Computed values

Q: What does transition-state theory on rev-vdW-DF2//r2SCAN+rVV10 give for tris(methylcyclopentadienyl)yttrium adsorbed on amorphous HfO2 with 6.7 OH per nm² (1.19 nm² cell) (remark: not checked against measurements; crowded by its periodic images; one patch of a glass that a learned potential made)?
A: The Arrhenius activation energy E_a,des for desorption of the intact molecule, T = 250 °C is 1.22 eV, the base-10 logarithm of the rate constant for desorption of the intact molecule in s⁻¹ at 150 °C is 5.2, the base-10 logarithm of the rate constant for desorption of the intact molecule in s⁻¹ at 250 °C is 8.0, the base-10 logarithm of the rate constant for desorption of the intact molecule in s⁻¹ at 350 °C is 9.9 and the base-10 logarithm of the rate constant for desorption of the intact molecule in s⁻¹ at 450 °C is 11.2.

Task: estimate the r2SCAN+rVV10 result for the reaction GaMe3 → GaMe2* + Me* (GaMe3 = trimethylgallium) at a full inhibitor layer of butanethiol (bound by BuSH → C4H9S* + ½ H2; 5.6 per nm²) on clean TiN(100) surface (1.78 nm² cell) (remark: not checked against measurements; from a constrained structure, not a true saddle; its electronic state is in doubt; the inhibitors move aside, over an unknown barrier; the reference layer relaxed to a lower form).
Answer: energy barrier with respect to the adsorbed state 3.37 eV

Task: estimate the transition-state theory on rev-vdW-DF2//r2SCAN+rVV10 result for tetrakis(ethylmethylamido)hafnium adsorbed on a-SiO2 with 4.1 F/nm² (1.45 nm² cell, gas at 10 Pa) (remark: not checked against measurements; one patch of a glass that a learned potential made; the slab has a lower form).
Answer: base-10 logarithm of the equilibrium fractional coverage of the intact adsorbate at 250 °C, without reactions -9.0

Q: What does transition-state theory on optB88-vdW//r2SCAN+rVV10 give for the reaction Ru(cymene)(chd) → C16H21Ru* + H* (by C-H scission; Ru(cymene)(chd) = (1,3-cyclohexadiene)(p-cymene)ruthenium) at a full inhibitor layer of bis(dimethylamino)dimethylsilane (bound by SiMe2(NMe2)2 → SiC6H17N2* + ½ H2; 1.9 per nm²), less one molecule per cell, on Ru(0001) (clean surface) (1.57 nm² cell, gas at 10 Pa) (remark: not checked against measurements; a spectator ligand has slipped on or left its metal; assumes that the H is carried off; from a constrained structure, not a true saddle; the top may be a constrained point on the way into the layer; with estimated vibrations)?
A: The base-10 logarithm of the per-site net rate in s⁻¹ at 150 °C, assuming no competing reactions is -0.5, the base-10 logarithm of the per-site net rate in s⁻¹ at 250 °C, assuming no competing reactions is 1.3 and the base-10 logarithm of the per-site net rate in s⁻¹ at 350 °C, assuming no competing reactions is 0.7.

Q: What does transition-state theory on rev-vdW-DF2//r2SCAN+rVV10 give for the reaction C2H3O2* + H2 → AcOH + H* at a full inhibitor layer of acetic acid (bound by AcOH → C2H3O2* + ½ H2; 6.8 per nm²) on Co(0001) (clean surface) (1.47 nm² cell, gas at 10 Pa) (remark: r2SCAN+rVV10 missed its lab check on layers' densities and losses; includes a rearrangement of the surface)?
A: The Arrhenius activation energy of the reaction from the adsorbed state at 250 °C is 0.10 eV and the base-10 logarithm of the unimolecular rate constant from the adsorbed state in s⁻¹ at 250 °C is 12.1.

Task: estimate the transition-state theory on r2SCAN+rVV10 result for the reaction MoCl5 → MoCl4* + Cl* at a full inhibitor layer of (dimethylamino)dimethyl(3,3,3-trifluoropropyl)silane (bound by SiMe2(C2H4CF3)(NMe2) → SiC6H13NF3* + CH3*; 1.3 per nm²), less one molecule per cell, on W(110) (clean surface) (1.48 nm² cell, gas at 10 Pa) (remark: not checked against measurements; a higher saddle may lie on the way; an unconfirmed saddle; other bonds change too; with estimated vibrations).
Answer: base-10 logarithm of the per-site net rate in s⁻¹ at 250 °C, assuming no competing reactions 4.1, base-10 logarithm of the per-site net rate in s⁻¹ at 400 °C, assuming no competing reactions 4.1 and base-10 logarithm of the per-site net rate in s⁻¹ at 550 °C, assuming no competing reactions 4.0

Q: What does r2SCAN+rVV10 give for methoxo(methyl)bis(methylcyclopentadienyl)hafnium adsorbed on Si(100)-(2×1):OH,H (one pair per dimer, OH confined to one side of the dimer row) (1.18 nm² cell)?
A: The shift in the slab cell's dipole moment caused by adsorption (positive end towards vacuum counted as positive) is 0.44 e Å, the zero-point energy (ZPE) contribution to the adsorption energy is 0.07 eV and the adsorption entropy ΔS_ads at 250 °C and 1 bar, harmonic approximation is -236 J/(mol K).

Q: What does transition-state theory on HSE06-D3(BJ)//r2SCAN+rVV10 give for tetrakis(dimethylamido)hafnium adsorbed on a full inhibitor layer of octylphosphonic acid (bound by OctPO3H2 + NH2* → PC8H18O3* + NH3; 4.3 per nm²), less one molecule per cell, on a-Si3N4 with 4.3 NH2/nm² and 4.3 NH/nm² (1.16 nm² cell) (remark: not checked against measurements; one patch of a glass that a learned potential made; the reference layer relaxed to a lower form; the slab has a lower form; with estimated vibrations)?
A: The base-10 logarithm of the rate constant for desorption of the intact molecule in s⁻¹ at 150 °C is 12.5.

Q: What does transition-state theory on rev-vdW-DF2//r2SCAN+rVV10 give for the reaction O-H* + MoCl5 → O-MoCl4* + HCl at a full inhibitor layer of pinacolborane (bound by HBpin + H* → BC6H12O2* + H2; 2.7 per nm²), less one molecule per cell, on amorphous Al2O3 with 7.2 OH per nm² (1.11 nm² cell, gas at 10 Pa) (remark: not checked against measurements; one patch of a glass that a learned potential made; the slab has a lower form; with estimated vibrations)?
A: The base-10 logarithm of the per-site net rate in s⁻¹ at 250 °C, assuming no competing reactions is -2.4, the base-10 logarithm of the per-site net rate in s⁻¹ at 400 °C, assuming no competing reactions is -2.4 and the base-10 logarithm of the per-site net rate in s⁻¹ at 550 °C, assuming no competing reactions is -2.3.

Task: estimate the r2SCAN+rVV10 result for the reaction O-H* + Ru(EtCp)2 → O-Ru(EtCp)* + EtCpH (Ru(EtCp)2 = bis(ethylcyclopentadienyl)ruthenium) at a full inhibitor layer of bis(dimethylamino)dimethylsilane (bound by SiMe2(NMe2)2 + H* → SiC4H12N* + C2H7N; 1.9 per nm²) on non-crystalline RuO2 skin on Ru(0001) carrying 3.8 OH groups per nm² (native oxide of ruthenium, modelled) (1.57 nm² cell) (remark: a spectator ligand has slipped on or left its metal; one patch of a glass that a learned potential made).
Answer: Bader charge of the reacting H atom at the transition state 0.29 e, Bader charge of the reacting Ru atom at the transition state 1.09 e and Bader charge of the reacting C atom at the transition state -0.20 e

Task: estimate the r2SCAN+rVV10 result for the reaction MoO2Cl2 → MoO2Cl* + Cl* at a full inhibitor layer of pyridine (bound by pyridine → C5H4N* + ½ H2; 4.2 per nm²) on Pt(111) (clean surface) (1.67 nm² cell) (remark: not checked against measurements; from a constrained structure, not a true saddle; the inhibitors move aside, over an unknown barrier; the top may be a constrained point on the way into the layer).
Answer: E_TS relative to the separated reactants -0.48 eV and ΔE_TS, inhibited minus uninhibited surface, each at its best site 1.12 eV

Task: estimate the transition-state theory on optB88-vdW//r2SCAN+rVV10 result for the reaction [C6H4N3]* + Ru(tmm)(CO)3 → [C6H4N3]Ru(tmm)(CO)2* + CO (Ru(tmm)(CO)3 = tricarbonyl(trimethylenemethane)ruthenium) at a full inhibitor layer of benzotriazole (bound by benzotriazole → C6H4N3* + ½ H2; 4.7 per nm²), less one molecule per cell, on Cu(111) (clean surface) (1.48 nm² cell, gas at 10 Pa) (remark: not checked against measurements; with estimated vibrations).
Answer: base-10 logarithm of the unimolecular rate constant from the adsorbed state in s⁻¹ at 250 °C -9.8, lg(k_des/s⁻¹) for gaseous product desorption, T = 250 °C 7.9 and log10 of the reaction probability per impingement at T = 250 °C -21.3

Q: What does transition-state theory on r2SCAN+rVV10 (no better than guessing on published processes) give for the initial uptake of Hf(NO3)4 with no inhibitor on bare cubic TaN(100), distorted versus amorphous SiO2 with 4.1 OH per nm² (precursor at 10 Pa) (remark: this method missed its lab check on sticking probabilities; first steps on ideal surfaces, not a film's selectivity; one patch of a glass that a learned potential made; the limits are for a further step that takes 1 s or no time; the slab has a lower form; this approach missed its lab check on selectivity; uptake on TaN(100) may be too high)?
A: The lower bound on log10 of the TaN(100):SiO2 uptake-rate ratio at 150 °C is 0.0 and the upper bound of the log10 uptake-rate ratio of TaN(100) to SiO2 at 150 °C is 1.8.

Task: estimate the transition-state theory on optB88-vdW//r2SCAN+rVV10 (no better than guessing on published processes) result for the initial uptake of bis(ethylcyclopentadienyl)ruthenium with no inhibitor on bare tetragonal W2N(001), of the β-Mo2N type versus methylated amorphous SiO2 (a model of SiOCH), with 2.8 Si-CH3 and 1.4 OH per nm² (precursor at 10 Pa) (remark: r2SCAN+rVV10 missed its lab check on sticking probabilities; first steps on ideal surfaces, not a film's selectivity; one patch of a glass that a learned potential made; the slab has a lower form; the slab may have a lower form; this approach missed its lab check on selectivity; uptake on SiOCH may be too high; uptake on W2N(001) may be too high).
Answer: log₁₀(r(W2N(001))/r(SiOCH)), T = 250 °C 14.7 and log₁₀(r(W2N(001))/r(SiOCH)), T = 350 °C 12.4

Task: estimate the transition-state theory on ωB97M-V//r2SCAN+rVV10 result for the reaction [C4H10O3P]* + Ru(tmm)(CO)3 → [C4H10O3P]Ru(tmm)(CO)2* + CO (Ru(tmm)(CO)3 = tricarbonyl(trimethylenemethane)ruthenium) at a full inhibitor layer of butylphosphonic acid (bound by BuPO3H2 + OH* → PC4H10O3* + H2O; 4.7 per nm²) on a-Ta2O5 slab with 4.7 surface OH per nm² (1.27 nm² cell, gas at 10 Pa) (remark: not checked against measurements; a higher saddle may lie on the way; from a constrained structure, not a true saddle; one patch of a glass that a learned potential made; the separated products may be too high; the slab has a lower form; with estimated vibrations).
Answer: base-10 logarithm of the per-site net rate in s⁻¹ at 150 °C, assuming no competing reactions -23.9, base-10 logarithm of the per-site net rate in s⁻¹ at 250 °C, assuming no competing reactions -19.5 and base-10 logarithm of the per-site net rate in s⁻¹ at 350 °C, assuming no competing reactions -16.5

Task: estimate the r2SCAN+rVV10 result for MoF6 adsorbed on hydroxylated wurtzite ZnO(0001), with 5.6 bridging OH per nm² (1.08 nm² cell) (remark: includes a rearrangement of the surface; the polar slab has an unscreened field).
Answer: minimum Mo(molecule)–O(surface) distance 1.74 Å, minimum F(molecule)–Zn(surface) distance 2.04 Å, minimum F(molecule)–H(surface) distance 1.67 Å, maximum Mo-F bond strain in the molecule on adsorption 17 % and net Bader charge on the adsorbed molecule -0.79 e

Task: estimate the transition-state theory on r2SCAN+rVV10 result for the reaction O-H* + Ru(tmm)(CO)3 → O-Ru(CO)3(tmm·H)* (Ru(tmm)(CO)3 = tricarbonyl(trimethylenemethane)ruthenium) at a full inhibitor layer of ethanol (bound by EtOH + OH* → C2H5O* + H2O; 5.7 per nm²), less one molecule per cell, on wz-CoO(0001) with 5.7 bridging OH nm⁻², as a model of the native oxide on cobalt (1.40 nm² cell, gas at 10 Pa) (remark: not checked against measurements; a higher saddle may lie on the way; a product has no bond to the surface, and might desorb; a surface atom is drawn up, over an unknown barrier; from a constrained structure, not a true saddle; other bonds change too; the constraint may raise the top; the product can fall back, so it assumes a further step that takes 1 s; with estimated vibrations).
Answer: base-10 logarithm of the per-site net rate in s⁻¹ at 150 °C, assuming no competing reactions -29.2, base-10 logarithm of the per-site net rate in s⁻¹ at 250 °C, assuming no competing reactions -25.1 and base-10 logarithm of the per-site net rate in s⁻¹ at 350 °C, assuming no competing reactions -23.3

Q: What does HSE06-D3(BJ)//r2SCAN+rVV10 give for the reaction MoO2Br* + H2 → MoHOBr(OH)* on Cu2O(100) with 5.6 bridging OH per nm² (a model of copper's native oxide), carrying the product of O-H* + MoO2Br2 → O-MoO2Br* + HBr (1.43 nm² cell) (remark: not checked against measurements; a lower path may exist; its electronic state is in doubt; the path was followed in a higher electronic state)?
A: The energy barrier with respect to the adsorbed state is 1.53 eV and the E_TS relative to the separated reactants is 1.46 eV.